Calculations on antiperovskite Sc3InN in Pm-3m with r2SCAN yield a volumetric mass density of 4.94 g/cc, an E_hull (compound itself excluded from the hull) of -113 meV per atom and a Fermi-level density of states of 0.47 per eV per atom.

Calculations on Ta3Si2N6 in R-3m, rhombohedral with r2SCAN+D4 yield a volumetric mass density of 9.80 g/cc, an E_hull (compound itself excluded from the hull) of 142 meV per atom and a Fermi-level density of states of 0.28 per eV per atom.

Calculations on BeGe3O7 in Cmcm, orthorhombic with r2SCAN yield a volumetric mass density of 5.24 g/cc, an E_hull (compound itself excluded from the hull) of 182 meV per atom and an E_coh of 5.06 eV/atom.

Calculations on InZn2PS2 in P3m1, trigonal with r2SCAN+rVV10 yield a volumetric mass density of 4.37 g/cc, an E_hull (compound itself excluded from the hull) of 63 meV per atom and an E_coh of 3.32 eV/atom.

With r2SCAN+U, we obtain for MnFe2CrO6 in P1 a volumetric mass density of 5.20 g/cc and an E_hull (compound itself excluded from the hull) of 29 meV per atom.

With r2SCAN+U, we obtain for V2MgO4 in I41/a, tetragonal a volumetric mass density of 4.22 g/cc and an E_hull (compound itself excluded from the hull) of -32 meV per atom. When V2MgO4 (magnesiocoulsonite, spinel, Fd-3m) is measured, the density is 4.31 g/cm³ (natural mineral).

Calculations on ordered ZnSnSb1.5P0.5 in C2, monoclinic with r2SCAN+rVV10 yield a volumetric mass density of 5.54 g/cc, an E_hull (compound itself excluded from the hull) of 21 meV per atom and an E_coh of 2.89 eV/atom.

With r2SCAN, we obtain for Nb6MgO16 in P1, triclinic a volumetric mass density of 5.06 g/cc, an E_hull (compound itself excluded from the hull) of 72 meV per atom and an E_coh of 6.57 eV/atom.